Calculated properties

Sc2AlN3(100) slab [P2_1/m], d_slab = 5.3 Å
functional: GGA-PBEsol
surface energy: 3.57 J/m2